Computed values

O vacancy with added S near the amorphous HfO₂/amorphous In₂O₃ interface, 2.0 angstroms inside the HfO₂ (amorphous) from interface 1 by HSE (remark: one site in one model; a lower state of another sort isn't counted; a lower structure may be missing; includes a wider rearrangement of the stack; not checked against measurements) -> binding energy Eb referenced to an isolated S atom, positive for a bound state, for the Fermi level at the valence band maximum of amorphous In₂O₃ 10.54 eV, sulfur binding energy (positive when bound, relative to the free atom) for a midgap Fermi level in amorphous In₂O₃ 6.47 eV
a Si dangling bond (backed by two C and one N) with added S near the interface of nitrided SiO2 on 4H-SiC(11-20), 0.7 Å into the 4H-SiC from interface 2 by HSE (remark: one site in one model; the site was built around H, so may be tight; a lower structure may be missing; not checked against measurements) -> binding energy of S relative to a free S atom (positive if bound), charge state +1 before and after binding 1.16 eV, binding energy of S relative to a free S atom (positive if bound), charge state 0 before and after binding 2.81 eV, binding energy of S relative to a free S atom (positive if bound), charge state -1 before and after binding 4.12 eV, S binding energy EB w.r.t. the free atom in the p-type limit (EF at the VBM of 4H-SiC, positive means bound) 1.41 eV, Eb vs. free S atom (EF = Ev + Eg/2 in 4H-SiC, > 0 if bound) 2.92 eV, energy gain on capture of a neutral S atom from vacuum (Fermi level at the 4H-SiC conduction-band minimum, positive if exothermic) 4.12 eV
O vacancy with added S near the amorphous SiO₂/amorphous InGaZnO₄ interface, 0.8 angstroms inside the InGaZnO₄ (amorphous) from interface 1 by HSE (remark: one site in one model; a lower structure may be missing; includes a wider rearrangement of the stack; not checked against measurements) -> binding energy of S relative to a free S atom (positive if bound), charge state +2 before and after binding 2.12 eV